Simulation summary

Compound  Symmetry  Case  Functional  Remark  Surface energy [J/m²]
BaPt2In  P63/mmc  (11-20) surface, 11.6 Å film  optB88-vdW  doubtful: it includes the strain energy of another functional's geometry  1.00
FeTi2  I4/mmm, No. 139  (100) surface, 8.9 Å thick  r2SCAN meta-GGA  doubtful  2.13
Cd5STe4  Cm, No. 8  (010) surface, 9.0 Å thick  r2SCAN meta-GGA  -  0.27
CuGaV2  P21/m, No. 11  (010) surface, 6.2 Å thick  r2SCAN meta-GGA  -  2.12
C3Si2Ta  Cmc21, No. 36  (110) surface, 9.8 Å thick  SevenNet-l3i5 (machine-learned potential)  -  2.15
Cu4MoPt5  P4/mmm, No. 123  (101) surface, 5.4 Å thick  GGA-PBEsol  -  2.19
IrNiCu4  P4/mmm  (101) surface, 10.1 Å film  r2SCAN meta-GGA  -  2.03
Al2Co3Ga  P4/mmm, No. 123  (110) surface, 6.0 Å thick  GGA-PBEsol  -  2.23
SnTiZr  I4/mmm, No. 139  (001) surface, 7.8 Å thick  r2SCAN meta-GGA  -  1.36
Na2PtTe2  Cmc21, No. 36  (100) surface, 7.8 Å thick  PET-OMat-S (machine-learned potential)  -  0.47
Au5Cu4  I4/mmm, No. 139  (001) surface, 7.3 Å thick  r2SCAN meta-GGA  -  1.28
Cl6CsMnV  P312, No. 149  (11-20) surface, 12.6 Å thick  GGA-PBEsol  -  0.16
PdFeOTe  P4/nmm  (100) surface, 7.7 Å film  DFT-LDA  doubtful: it includes the strain energy of another functional's geometry  0.97
HgTe3Zn2  Cc, No. 9  (010) surface, 6.6 Å thick  HSEsol  doubtful: it includes the strain energy of another functional's geometry  0.28
Sr2Cu2Zn  Immm  (100) surface, 6.3 Å film  HISS  doubtful: it includes the strain energy of another functional's geometry  0.65
LaMgPt  P4/nmm, No. 129  (100) surface, 4.2 Å thick  r2SCAN meta-GGA  -  0.75
N3ScZr2  P-3m1, No. 164  (10-10) surface, 5.5 Å thick  SevenNet-0 (machine-learned potential)  -  2.41
AlCoIrTi  P4mm, No. 99  (110) surface, 4.3 Å thick  HSE06 hybrid DFT  doubtful: it includes the strain energy of another functional's geometry  2.04
AuPt2Zn7  P3m1, No. 156  (11-20) surface, 4.3 Å thick  HSE06 hybrid DFT  doubtful: it includes the strain energy of another functional's geometry  0.83
FeNiPdPt  I-4m2, No. 119  (100) surface, 3.8 Å thick  PET-OMat-S (machine-learned potential)  -  1.88
Al3HfNiRh2Zr2  Amm2, No. 38  (010) surface, 12.1 Å thick  WC  doubtful: it includes the strain energy of another functional's geometry  2.32
Sr4Sb2N  I4/mmm  (100) surface, 12.6 Å film  r2SCAN meta-GGA  -  0.67
FeMo4Nb5  P4/mmm, No. 123  (101) surface, 9.3 Å thick  SevenNet-0 (machine-learned potential)  -  2.82
rhodium(III) oxide(II)  -  (100) surface, 7.2 Å thick  r2SCAN meta-GGA  -  1.57
C4VWZr2  R3m, No. 160  (11-20) surface, 6.3 Å thick  r2SCAN meta-GGA  -  2.82
La2Ni3Si2  C2/m, No. 12  (001) surface, 11.9 Å thick  HISS+SOC  doubtful: it includes the strain energy of another functional's geometry  1.31
K4OBr2  I4/mmm  (100) surface, 10.2 Å film  r2SCAN meta-GGA  -  0.21
Zr2PtGa2  P4/mbm  (100) surface, 9.7 Å film  MACE-MPA-0 (machine-learned potential)  -  1.64
CaAuIn2  Cmcm  (001) surface, 11.3 Å film  GGA-PBEsol  -  1.04
Ta2Al3  Fdd2  (100) surface, 9.1 Å film  BEEF-vdW  doubtful: it includes the strain energy of another functional's geometry  1.77
Ba2LiO6Ru  Fm-3m, No. 225  (110) surface, 8.5 Å thick  GGA-PBEsol  doubtful  0.68
Ga4AlP4Sb  Cm  (010) surface, 7.9 Å film  r2SCAN meta-GGA  -  0.78